{"formula": "the reaction Mo(CH2CHCHCH2)3(g) + 24 N2O(g) → Mo(s) + 12 CO2(g) + 9 H2(g) + 24 N2(g)", "xc": "optB88-vdW//rev-vdW-DF2", "remark": "this method missed its lab check, putting depositions too far uphill", "electronic energy change of the reaction, ΔE [eV]": -57.25, "free energy of reaction, ΔG_r, at 200 °C and a partial pressure of 1 bar for each gas [eV]": -73.21, "free energy of reaction, ΔG_r, at 300 °C and a partial pressure of 1 bar for each gas [eV]": -75.99, "free energy of reaction, ΔG_r, at 400 °C and a partial pressure of 1 bar for each gas [eV]": -78.84}
{"formula": "reaction Rh(EtCp)(cod)(g) + 0.9911 chd(g) → Rh(s) + 2.743 cyclo[C(CHCH3)CHCHCHCH](g) + 1.746 CH4(g)", "case": "chd: 1,3-cyclohexadiene, cod: 1,5-cyclooctadiene", "xc": "r2SCAN+rVV10//rev-vdW-DF2", "remark": "this method missed its lab check, putting depositions too far uphill", "electronic energy change of the reaction, ΔE [eV]": 1.44, "free energy of reaction, ΔG_r, at 200 °C and a partial pressure of 1 bar for each gas [eV]": -1.13, "free energy of reaction, ΔG_r, at 300 °C and a partial pressure of 1 bar for each gas [eV]": -1.61, "free energy of reaction, ΔG_r, at 400 °C and a partial pressure of 1 bar for each gas [eV]": -2.09}
{"formula": "reaction RuOF4(g) + 2 CH3CH2OH(g) → Ru(s) + 2 CH3CHO(g) + 1/2 O2(g) + 4 HF(g)", "xc": "optB88-vdW//rev-vdW-DF2", "remark": "this method missed its lab check, putting depositions too far uphill", "electronic energy change of the reaction, ΔE [eV]": -0.30, "free energy of reaction, ΔG_r, at 200 °C and a partial pressure of 1 bar for each gas [eV]": -2.97, "free energy of reaction, ΔG_r, at 300 °C and a partial pressure of 1 bar for each gas [eV]": -3.47, "free energy of reaction, ΔG_r, at 400 °C and a partial pressure of 1 bar for each gas [eV]": -3.97}